First-principles data

r2SCAN+rVV10 predicts that hexagonal intermetallic Y₃Rh₂Cd₃ in No. 189 (partner: Mg(0001), face: (1 0 0)) has a DFT (r2SCAN+rVV10) work of adhesion to the magnesium (0001) surface of 1.86 J/m2 and a wetting ratio W_ad/2γ with Mg(0001) (r²SCAN+rVV10) of 1.316. r2SCAN+rVV10 predicts that orthorhombic magnesium scandium oxide Mg₂ScO₃ in No. 71 has a DFT (r2SCAN+rVV10) work of adhesion to the magnesium (0001) surface of 1.44 J/m2, an excess energy per unit area of the interface with magnesium (0001) at the r²SCAN+rVV10 level of -0.16 J/m2 and a wetting ratio W_ad/2γ with Mg(0001) (r²SCAN+rVV10) of 1.02. r2SCAN+rVV10 gives orthorhombic vanadium carbide V₃C₂ in No. 63 a DFT (r2SCAN+rVV10) work of adhesion to the magnesium (0001) surface of 2.36 J/m2 and a wetting ratio W_ad/2γ with Mg(0001) (r²SCAN+rVV10) of 1.667. r2SCAN+rVV10 predicts that cubic europium indium oxide Eu₃InO in No. 221 has a DFT (r2SCAN+rVV10) work of adhesion to the magnesium (0001) surface of 1.21 J/m2 and a wetting ratio W_ad/2γ with Mg(0001) (r²SCAN+rVV10) of 0.856. r2SCAN+rVV10 gives cubic yttrium scandium oxide Y₃ScO in No. 221 a DFT (r2SCAN+rVV10) work of adhesion to the magnesium (0001) surface of 1.81 J/m2 and a wetting ratio W_ad/2γ with Mg(0001) (r²SCAN+rVV10) of 1.276. r2SCAN+rVV10 predicts that epsilon-Hf₃N₂ has a DFT (r2SCAN+rVV10) work of adhesion to the magnesium (0001) surface of 1.75 J/m2, an excess energy per unit area of the interface with magnesium (0001) at the r²SCAN+rVV10 level of 1.03 J/m2 and a wetting ratio W_ad/2γ with Mg(0001) (r²SCAN+rVV10) of 1.235. r2SCAN+rVV10 predicts that tetragonal intermetallic NaNi₄Cd₈ in No. 139 has a DFT (r2SCAN+rVV10) work of adhesion to the magnesium (0001) surface of 1.96 J/m2. r2SCAN+rVV10 gives tetragonal Ge2 Sb1 Te1 Zr2 in No. 99 (partner: Mg(0001), face: (0 0 1)) a DFT (r2SCAN+rVV10) work of adhesion to the magnesium (0001) surface of 1.80 J/m2 and a wetting ratio W_ad/2γ with Mg(0001) (r²SCAN+rVV10) of 1.268. r2SCAN+rVV10 predicts that rock-salt YO has a DFT (r2SCAN+rVV10) work of adhesion to the magnesium (0001) surface of 1.62 J/m2. r2SCAN+rVV10 gives tetragonal hafnium titanium nitride Hf₂TiN₃ in No. 139 a DFT (r2SCAN+rVV10) work of adhesion to the magnesium (0001) surface of 1.17 J/m2, an excess energy per unit area of the interface with magnesium (0001) at the r²SCAN+rVV10 level of 1.13 J/m2 and a wetting ratio W_ad/2γ with Mg(0001) (r²SCAN+rVV10) of 0.826. r2SCAN+rVV10 gives alpha-Sb₂Te₃ (partner: Mg(0001)) a DFT (r2SCAN+rVV10) work of adhesion to the magnesium (0001) surface of 0.60 J/m2, a wetting ratio W_ad/2γ with Mg(0001) (r²SCAN+rVV10) of 0.421 and an excess energy per unit area of the interface with magnesium (0001) at the r²SCAN+rVV10 level of 0.28 J/m2.